Task: estimate the r2SCAN+U result for Ba4UPu3O12 (space group P-1).
Answer: ΔH_f -3.4 eV/atom

Q: What does r2SCAN+rVV10 give for TaSe2 (space group C2/m)?
A: The in-plane electron mass is 0.35 m0, the electron DOS mass m_de is 0.73 m0, the effective density of states in the conduction band at 300 K is 1.6e+19 cm⁻³, the energy difference between the first and second conduction bands is 1.61 eV, the hole effective mass m_p* is 0.84 m0 and the in-plane m_h* is 0.65 m0.

Q: What does r2SCAN meta-GGA give for CsMnIO6 (space group P312)?
A: The mean atomic volume is 17 Å³ per atom.

Task: estimate the r2SCAN meta-GGA result for TlCuScF6 (space group C2).
Answer: shortest Cu–F bond length 1.92 angstrom, shortest Sc–F bond length 1.96 angstrom and shortest Tl–F bond length 2.72 angstrom

Task: estimate the r2SCAN meta-GGA result for LaRh2Bi3 (space group Pmc2_1).
Answer: intensity reflection coefficient at 450 nm 48 %, intensity reflection coefficient at 550 nm 52 %, intensity reflection coefficient at 633 nm 51 % and intensity reflection coefficient at 650 nm 52 %

Task: estimate the r2SCAN+rVV10 result for Cs3Rb2NaCl6 (space group C2/m).
Answer: shortest Na–Cl bond length 2.95 angstrom, shortest Rb–Cl bond length 3.24 angstrom and shortest Cs–Cl bond length 3.37 angstrom

Q: What does r2SCAN meta-GGA give for Rb2KNpO5 (space group Immm)?
A: The r²SCAN bandgap excluding SOC is 1.31 eV.

Task: estimate the r2SCAN meta-GGA result for Zn2InGa9 (space group I4_1/amd).
Answer: mean Zn Bader volume 16.2 Å³, mean In Bader volume 25.3 Å³ and mean Ga Bader volume 18.5 Å³

Q: What does r2SCAN meta-GGA give for Li2SrAsH (space group Cmcm)?
A: The hull distance is 25 meV per atom, the cohesive energy E_c is 2.92 eV/atom and the mass density is 3.42 g/cm3.

Q: What does r2SCAN+rVV10 give for RbCaCl3 (space group I4/mcm)?
A: The m_e* (∥ ab) is 0.43 m0 and the electron effective mass m_e* along the c direction is 0.44 m0.

Q: What does r2SCAN meta-GGA give for MgCo2Ge2 (space group I4/mmm)?
A: The DOS at the Fermi level is 0.38 per eV per atom.

Task: estimate the r2SCAN meta-GGA result for NbPd7 (space group I4/mmm).
Answer: bare Drude plasma energy 3.81 eV, smallest principal Drude plasma energy ħω_p 3.68 eV, lowest plasmon energy 8.51 eV, plasmonic figure of merit −ε′/ε″ at 633 nm 0.33, solar energy absorption of an opaque layer 33 % and visible light transmittance of a 10 nm film 15 %

Task: estimate the r2SCAN meta-GGA result for Pt2AgAu (space group R3m).
Answer: density of states at the Fermi level with spin-orbit coupling 0.56 per eV per atom

Task: estimate the HSE06 hybrid DFT result for Ba7Cr(BO3)6 (space group P-1).
Answer: theoretical direct gap E_g^dir 1.87 eV

Task: estimate the r2SCAN + SOC result for Mn2P3 (space group C2/m).
Answer: MCA constant 0.19 MJ/m³ and magnetic anisotropy ΔE 0.041 meV per magnetic atom

Task: estimate the r2SCAN meta-GGA result for LiYbGaF6 (space group P-31c).
Answer: bare Drude plasma energy 0.90 eV, lowest plasmon energy 0.72 eV, spectral width of the transmission window above the plasmon 2.75 eV, solar energy absorption of an opaque layer 94 %, visible light transmittance of a 10 nm film 99 % and width of the hyperbolic frequency range 0.00 eV

Q: What does r2SCAN meta-GGA give for La2Ni3Ga2 (space group Cmcm)?
A: The ⟨q_Bader⟩(La) is 1.34 e, the ⟨q_Bader⟩(Ni) is -0.77 e and the ⟨q_Bader⟩(Ga) is -0.18 e.

Task: estimate the r2SCAN meta-GGA result for ScMn7Fe5 (space group Cm).
Answer: saturation magnetic polarisation J_s 0.91 T and spin polarization of the density of states at the Fermi level 5 %

Task: estimate the r2SCAN meta-GGA result for Au4SnSb (space group P1).
Answer: mean Au Bader volume 22.8 Å³, mean Sn Bader volume 20.4 Å³ and mean Sb Bader volume 22.5 Å³

Q: What does r2SCAN+rVV10 give for Ba5TeS4 (space group C2/m)?
A: The barium 5p occupation number per atom is 6.0, the occupied Ba 5p band centre relative to the VBM is -12.15 eV, the tellurium 5s occupation number per atom is 1.8, the occupied Te 5s band centre relative to the VBM is -9.07 eV, the tellurium 5p occupation number per atom is 5.4 and the occupied Te 5p band centre relative to the VBM is -0.78 eV.

Task: estimate the r2SCAN+rVV10 result for AgClO4·H2O (space group Pbca).
Answer: ΔH_f -0.4 eV/atom

Q: What does r2SCAN+rVV10 give for C7H7BrO (space group P21)?
A: The electron effective mass is 1.70 m0.

Task: estimate the r2SCAN+U result for Sr3Fe2TiO9 (space group P4/mmm).
Answer: DOS at the Fermi level 0.070 per eV per atom

Task: estimate the r2SCAN meta-GGA result for Hf2ZrZn3 (space group P4/mmm).
Answer: bulk elastic modulus 122 GPa

Q: What does r2SCAN meta-GGA give for Cu2Al3 (space group P-3m1)?
A: The absorption cross section per unit volume of a small sphere in water from 400 to 700 nm is 9.3 μm²/μm³ and the absorption cross section per unit volume of a small sphere in water from 700 to 1350 nm is 4.6 μm²/μm³.

Q: What does r2SCAN meta-GGA give for Sc2IrAu (space group P4/mmm)?
A: The scandium 3d density of states at the Fermi energy per eV per scandium atom is 0.47, the iridium 5d density of states at the Fermi energy per eV per iridium atom is 0.23 and the gold 5d density of states at the Fermi energy per eV per gold atom is 0.11.

Q: What does r2SCAN+U give for Mg4W2O9 (space group C2/c)?
A: The ⟨q_Bader⟩(Mg) is 1.76 e, the ⟨q_Bader⟩(W) is 2.83 e and the ⟨q_Bader⟩(O) is -1.41 e.

Task: estimate the r2SCAN+rVV10 result for In4Se5S (space group C2/m).
Answer: indium 5s density of states at the Fermi energy per eV per indium atom 0.00, indium 5p density of states at the Fermi energy per eV per indium atom 0.00, selenium 4p density of states at the Fermi energy per eV per selenium atom 0.016 and sulfur 3p density of states at the Fermi energy per eV per sulfur atom 0.001

Q: What does r2SCAN meta-GGA give for La4VOSe6 (space group P6_3mc)?
A: The shortest La–O bond length is 2.37 angstrom, the shortest V–Se bond length is 2.68 angstrom and the shortest La–Se bond length is 2.97 angstrom.

Task: estimate the r2SCAN meta-GGA result for Fr2KAm2Si4O14 (space group Cmmm).
Answer: ΔH_f -2.8 eV/atom

Task: estimate the r2SCAN meta-GGA result for La2Y (space group Immm).
Answer: mean La Bader volume 37.4 Å³ and mean Y Bader volume 32.2 Å³

Task: estimate the r2SCAN+rVV10 result for Li2PbCeCl8 (space group P-1).
Answer: lead 6s occupation number per atom 2.0, occupied Pb 6s band centre relative to the VBM -5.74 eV, lead 6p occupation number per atom 1.2, cerium 5d occupation number per atom 2.0, cerium 4f occupation number per atom 1.0 and occupied Ce 4f band centre relative to the VBM -1.40 eV